Computed values

Mg2ZnAs2 (space group No. 156), temperature: 300, mass of: Zn, mass: 24.3 by Boltzmann equation in the hybrid HSE06, with Zn's mass set to 24.3 => share of the lattice thermal conductivity that is tunnelling between modes at 300 K by the Boltzmann equation in HSE06, with one element's mass changed 11.69 %, share of the heat-carrying phonons' scattering that is by four-phonon collisions at 300 K by the Boltzmann equation in HSE06, with one element's mass changed 11.6 %, free path beyond which half of the heat is carried at 300 K by the Boltzmann equation in HSE06, with one element's mass changed 8.1 nm, lattice thermal conductivity along a at 300 K by the Boltzmann equation in HSE06, with one element's mass changed 2.11 W/(m K), lattice thermal conductivity along b at 300 K by the Boltzmann equation in HSE06, with one element's mass changed 2.11 W/(m K), lattice thermal conductivity along c at 300 K by the Boltzmann equation in HSE06, with one element's mass changed 1.49 W/(m K)
Ca2Hf7O16 (space group No. 148), temperature: 300, mass of: Ca, mass: 87.6 by Boltzmann equation in the hybrid HSE06, with Ca's mass set to 87.6 => share of the lattice thermal conductivity that is tunnelling between modes at 300 K by the Boltzmann equation in HSE06, with one element's mass changed 15.25 %, share of the heat-carrying phonons' scattering that is by four-phonon collisions at 300 K by the Boltzmann equation in HSE06, with one element's mass changed 6.2 %, free path beyond which half of the heat is carried at 300 K by the Boltzmann equation in HSE06, with one element's mass changed 36.1 nm, lattice thermal conductivity along a at 300 K by the Boltzmann equation in HSE06, with one element's mass changed 4.37 W/(m K), lattice thermal conductivity along b at 300 K by the Boltzmann equation in HSE06, with one element's mass changed 4.37 W/(m K), lattice thermal conductivity along c at 300 K by the Boltzmann equation in HSE06, with one element's mass changed 4.10 W/(m K)
CuGaSeS (space group No. 24), temperature: 300, mass of: Se, mass: 32.1 by Boltzmann equation in the hybrid HSE06, with Se's mass set to 32.1 => share of the lattice thermal conductivity that is tunnelling between modes at 300 K by the Boltzmann equation in HSE06, with one element's mass changed 1.72 %, share of the heat-carrying phonons' scattering that is by four-phonon collisions at 300 K by the Boltzmann equation in HSE06, with one element's mass changed 14.8 %, free path beyond which half of the heat is carried at 300 K by the Boltzmann equation in HSE06, with one element's mass changed 179.1 nm, lattice thermal conductivity along a at 300 K by the Boltzmann equation in HSE06, with one element's mass changed 7.98 W/(m K), lattice thermal conductivity along b at 300 K by the Boltzmann equation in HSE06, with one element's mass changed 8.18 W/(m K), lattice thermal conductivity along c at 300 K by the Boltzmann equation in HSE06, with one element's mass changed 8.80 W/(m K)
La2ZrO5 (space group No. 62), temperature: 300, mass of: Zr, mass: 47.9 by Boltzmann equation in the hybrid HSE06, with Zr's mass set to 47.9 => share of the lattice thermal conductivity that is tunnelling between modes at 300 K by the Boltzmann equation in HSE06, with one element's mass changed 10.60 %, share of the heat-carrying phonons' scattering that is by four-phonon collisions at 300 K by the Boltzmann equation in HSE06, with one element's mass changed 3.6 %, free path beyond which half of the heat is carried at 300 K by the Boltzmann equation in HSE06, with one element's mass changed 54.3 nm, lattice thermal conductivity along a at 300 K by the Boltzmann equation in HSE06, with one element's mass changed 3.39 W/(m K), lattice thermal conductivity along b at 300 K by the Boltzmann equation in HSE06, with one element's mass changed 6.69 W/(m K), lattice thermal conductivity along c at 300 K by the Boltzmann equation in HSE06, with one element's mass changed 3.51 W/(m K)
Ti3GeO8 (space group No. 10), temperature: 300, grain: 20, mass of: Ge, mass: 47.9 by Boltzmann equation in the hybrid HSE06, with Ge's mass set to 47.9 => share of the lattice thermal conductivity that is tunnelling between modes at 300 K by the Boltzmann equation in HSE06, with one element's mass changed 19.88 %, share of the heat-carrying phonons' scattering that is by four-phonon collisions at 300 K by the Boltzmann equation in HSE06, with one element's mass changed 19.9 %, free path beyond which half of the heat is carried at 300 K by the Boltzmann equation in HSE06, with one element's mass changed 5.7 nm, lattice thermal conductivity along a at 300 K by the Boltzmann equation in HSE06, with one element's mass changed 3.78 W/(m K), lattice thermal conductivity along b at 300 K by the Boltzmann equation in HSE06, with one element's mass changed 8.16 W/(m K), lattice thermal conductivity along c at 300 K by the Boltzmann equation in HSE06, with one element's mass changed 4.46 W/(m K)
orthorhombic MgSiN2 (space group Pna21), temperature: 300, mass of: Si, mass: 72.6 by Boltzmann equation in the hybrid HSE06, with Si's mass set to 72.6 => share of the lattice thermal conductivity that is tunnelling between modes at 300 K by the Boltzmann equation in HSE06, with one element's mass changed 0.50 %, share of the heat-carrying phonons' scattering that is by four-phonon collisions at 300 K by the Boltzmann equation in HSE06, with one element's mass changed 1.9 %, free path beyond which half of the heat is carried at 300 K by the Boltzmann equation in HSE06, with one element's mass changed 230.1 nm, lattice thermal conductivity along a at 300 K by the Boltzmann equation in HSE06, with one element's mass changed 57.40 W/(m K), lattice thermal conductivity along b at 300 K by the Boltzmann equation in HSE06, with one element's mass changed 64.79 W/(m K), lattice thermal conductivity along c at 300 K by the Boltzmann equation in HSE06, with one element's mass changed 65.78 W/(m K)
AcN (space group No. 186), temperature: 300, mass of: N, mass: 111.0 by Boltzmann equation in the hybrid HSE06, with N's mass set to 111 => share of the lattice thermal conductivity that is tunnelling between modes at 300 K by the Boltzmann equation in HSE06, with one element's mass changed 0.58 %, share of the heat-carrying phonons' scattering that is by four-phonon collisions at 300 K by the Boltzmann equation in HSE06, with one element's mass changed 4.2 %, free path beyond which half of the heat is carried at 300 K by the Boltzmann equation in HSE06, with one element's mass changed 30.7 nm, lattice thermal conductivity along a at 300 K by the Boltzmann equation in HSE06, with one element's mass changed 9.77 W/(m K), lattice thermal conductivity along b at 300 K by the Boltzmann equation in HSE06, with one element's mass changed 9.77 W/(m K), lattice thermal conductivity along c at 300 K by the Boltzmann equation in HSE06, with one element's mass changed 11.79 W/(m K)
LiNbO3-type ZnSnO3, temperature: 300, mass of: O, mass: 4.0 by Boltzmann equation in the hybrid HSE06, with O's mass set to 4 => share of the lattice thermal conductivity that is tunnelling between modes at 300 K by the Boltzmann equation in HSE06, with one element's mass changed 2.43 %, share of the heat-carrying phonons' scattering that is by four-phonon collisions at 300 K by the Boltzmann equation in HSE06, with one element's mass changed 13.8 %, free path beyond which half of the heat is carried at 300 K by the Boltzmann equation in HSE06, with one element's mass changed 65.6 nm, lattice thermal conductivity along a at 300 K by the Boltzmann equation in HSE06, with one element's mass changed 12.81 W/(m K), lattice thermal conductivity along b at 300 K by the Boltzmann equation in HSE06, with one element's mass changed 12.81 W/(m K), lattice thermal conductivity along c at 300 K by the Boltzmann equation in HSE06, with one element's mass changed 14.24 W/(m K)
DyTiSbO6 (space group No. 149), temperature: 300, mass of: Ti, mass: 118.7 by Boltzmann equation in the hybrid HSE06, with Ti's mass set to 118.7 => share of the lattice thermal conductivity that is tunnelling between modes at 300 K by the Boltzmann equation in HSE06, with one element's mass changed 2.82 %, share of the heat-carrying phonons' scattering that is by four-phonon collisions at 300 K by the Boltzmann equation in HSE06, with one element's mass changed 5.1 %, free path beyond which half of the heat is carried at 300 K by the Boltzmann equation in HSE06, with one element's mass changed 44.5 nm, lattice thermal conductivity along a at 300 K by the Boltzmann equation in HSE06, with one element's mass changed 8.15 W/(m K), lattice thermal conductivity along b at 300 K by the Boltzmann equation in HSE06, with one element's mass changed 8.15 W/(m K), lattice thermal conductivity along c at 300 K by the Boltzmann equation in HSE06, with one element's mass changed 6.29 W/(m K)
wurtzite MgTe (space group P63mc), temperature: 300, mass of: Mg, mass: 39.3 by Boltzmann equation in the hybrid HSE06, with Mg's mass set to 39.3 => share of the lattice thermal conductivity that is tunnelling between modes at 300 K by the Boltzmann equation in HSE06, with one element's mass changed 0.21 %, share of the heat-carrying phonons' scattering that is by four-phonon collisions at 300 K by the Boltzmann equation in HSE06, with one element's mass changed 22.7 %, free path beyond which half of the heat is carried at 300 K by the Boltzmann equation in HSE06, with one element's mass changed 111.4 nm, lattice thermal conductivity along a at 300 K by the Boltzmann equation in HSE06, with one element's mass changed 12.11 W/(m K), lattice thermal conductivity along b at 300 K by the Boltzmann equation in HSE06, with one element's mass changed 12.11 W/(m K), lattice thermal conductivity along c at 300 K by the Boltzmann equation in HSE06, with one element's mass changed 13.30 W/(m K)
CuAlTe2 (space group No. 122), temperature: 300, mass of: Al, mass: 69.7 by Boltzmann equation in the hybrid HSE06, with Al's mass set to 69.7 => share of the lattice thermal conductivity that is tunnelling between modes at 300 K by the Boltzmann equation in HSE06, with one element's mass changed 1.24 %, share of the heat-carrying phonons' scattering that is by four-phonon collisions at 300 K by the Boltzmann equation in HSE06, with one element's mass changed 16.5 %, free path beyond which half of the heat is carried at 300 K by the Boltzmann equation in HSE06, with one element's mass changed 164.7 nm, lattice thermal conductivity along a at 300 K by the Boltzmann equation in HSE06, with one element's mass changed 9.04 W/(m K), lattice thermal conductivity along b at 300 K by the Boltzmann equation in HSE06, with one element's mass changed 9.04 W/(m K), lattice thermal conductivity along c at 300 K by the Boltzmann equation in HSE06, with one element's mass changed 9.47 W/(m K)
ZnAlSbTe (space group No. 160), temperature: 300, grain: 20, mass of: Al, mass: 114.8 by Boltzmann equation in the hybrid HSE06, with Al's mass set to 114.8 => share of the lattice thermal conductivity that is tunnelling between modes at 300 K by the Boltzmann equation in HSE06, with one element's mass changed 0.35 %, share of the heat-carrying phonons' scattering that is by four-phonon collisions at 300 K by the Boltzmann equation in HSE06, with one element's mass changed 13.3 %, free path beyond which half of the heat is carried at 300 K by the Boltzmann equation in HSE06, with one element's mass changed 125.1 nm, lattice thermal conductivity along a at 300 K by the Boltzmann equation in HSE06, with one element's mass changed 15.18 W/(m K), lattice thermal conductivity along b at 300 K by the Boltzmann equation in HSE06, with one element's mass changed 15.18 W/(m K), lattice thermal conductivity along c at 300 K by the Boltzmann equation in HSE06, with one element's mass changed 14.84 W/(m K)
LaMoN3 (space group C2/c), temperature: 300, mass of: La, mass: 88.9 by Boltzmann equation in the hybrid HSE06, with La's mass set to 88.9 => share of the lattice thermal conductivity that is tunnelling between modes at 300 K by the Boltzmann equation in HSE06, with one element's mass changed 10.00 %, share of the heat-carrying phonons' scattering that is by four-phonon collisions at 300 K by the Boltzmann equation in HSE06, with one element's mass changed 5.0 %, free path beyond which half of the heat is carried at 300 K by the Boltzmann equation in HSE06, with one element's mass changed 15.0 nm, lattice thermal conductivity along a at 300 K by the Boltzmann equation in HSE06, with one element's mass changed 3.51 W/(m K), lattice thermal conductivity along b at 300 K by the Boltzmann equation in HSE06, with one element's mass changed 2.92 W/(m K), lattice thermal conductivity along c at 300 K by the Boltzmann equation in HSE06, with one element's mass changed 5.24 W/(m K)